MACE-MPA-0 (machine-learned potential) gives Ti3Rh5Al4 (Pmm2) a volume of 14.5 Å³/atom.
r2SCAN+D3(BJ) gives COSe (No. 160) (+1.5% isotropic strain within the (10-10) plane) (remark: without LO-TO splitting) a highest zone-center phonon of 2013 cm-1.
DFT (PBEsol) predicts that K5AgAs2 (No. 166) has a shear modulus (Hill average) of 7.88 GPa, a Young's modulus (Hill average) of 20.76 GPa, an elastic constant C11 of 34.22 GPa, an elastic constant C12 of 16.61 GPa and an elastic constant C13 of 5.59 GPa.
hybrid DFT (HSE06) gives MgNi2TaO6 (R3) a largest spin moment on one atom of 1.476 μB.
DFT (r2SCAN) gives TiNiAl6 (C2) (-1.6% uniaxial strain along [100]) a lattice constant a of 8.687 Å, a lattice constant b of 11.67 Å, a lattice constant c of 7.662 Å, a density of 3.807 g/cm³, a mean distance to the nearest neighbour of 2.664 Å and a shortest distance from Al to its first shell of neighbours of 2.639 Å.
DFT (r2SCAN) gives Mg2Cd3ZnS6 (P2/m) (-2% uniaxial strain along [001]) an energy relative to the unstrained cell of 2.572 meV/atom and a uniaxial stress, positive in tension of -1.947 GPa.
DFT (LDA) predicts that Ru3Cu4Co (Amm2) (on the lattice of Ru3Rh4Co) has a magnetic moment of 0.29 μB/atom.
DFT (PBEsol) predicts that SrLi4Ge3 (No. 123) has a bulk modulus of 32 GPa.
OFR2 gives HgPbSe (P3m1) a formation energy of -0.31 eV/atom.
HISS+SOC gives Pt5CuSi (No. 123) (at the lattice parameters of Pt5AgSi) a density of states within about 0.2 eV of the Fermi level of 0.508 states/eV per atom.
DFT (PBEsol) gives cotunnite (PbCl2) (Pnma) (+1.5% shear strain between [010] and [100]) a hole mass (harmonic mean over directions) of 1.625 m_e, an energy relative to the unstrained cell of 0.399 meV/atom and a shear stress of 0.333 GPa.
DFT (r2SCAN) predicts that InS (No. 58) (shear strain of +4.5% between the [010] and [001] directions) has a hole mass (harmonic mean over directions) of 0.552 m_e, an energy relative to the unstrained cell of 2.889 meV/atom and a shear stress of 0.831 GPa.